Calculated properties

| Crystal | Space group | Theory | Logarithmic derivative of the magnetic moment with respect to volume | Bulk modulus −V(∂P/∂V) [GPa] |
|---|---|---|---|---|
| Zn2Fe | Cmcm, #63 | r2SCAN | 0.50 | 119 |